Computed values

w-AlN, uniaxial [11-20] strain of -4.5% | revPBE+D3 | mean electron effective mass 0.31 electron masses
V2BiLaO8 (space group I-4m2, no. 119) | PBE+U | formation energy -2.7 eV per atom
VNb3Se4Te4 (space group P3m1, no. 156) | GGA-PBE | largest spin moment on one atom 1.108 μB
CoO2, 2D sheet, εyy = +3.2%, other strain components zero, y in-plane and ⊥ shortest lattice vector | DFT-LDA (remark: doubtful: the smearing may have much effect on the result) | net magnetic moment 0.3 μB per atom
ordered In0.5Al1.5O3 (space group C2/m, no. 12) | DFT-LDA | volume 10 Å³ per atom
delafossite InCuO2 (space group R-3m, no. 166), under biaxial strain of -3% in the (0001) plane | GGA-PBE | calculated band gap 0.4 eV
YScIn2N4 (space group Fmmm), +3% uniaxial strain along [010], other dimensions held | vdW-DF | calculated band gap 0.8 eV
Ge2ZrHfO6 (space group P4/mmm, no. 123) | SevenNet-l3i5 (machine-learned potential) | shear modulus (Hill average) 59.41 GPa | Young's modulus (Hill average) 158.7 GPa | elastic constant C11 237.6 GPa | elastic constant C12 164.3 GPa | elastic constant C13 81.79 GPa | elastic constant C33 316.0 GPa